Q: What does rev-vdW-DF2 give for Si2H6* → SiH3SiH2* + H*, Ni/Si-terminated NiSi(111), 1.9 Me-amd nm⁻² precoverage (1.54 nm² cell, Me-amd: N,N'-dimethylacetamidinate) (remark: the layer rearranges into a higher form than its reference, and a lower one may exist; the search may have missed a lower arrangement of the layer; getting through the layer probably has a higher barrier)?
A: The length of the breaking Si-H bond in the transition state is 1.94 Å, the transition-state imaginary-mode wavenumber with immobile slab atoms, sign dropped is 411 cm⁻¹, the q_Bader(ads) at the TS is -0.14 e and the E_ZPE(TS) − E_ZPE(IS) is -0.07 eV.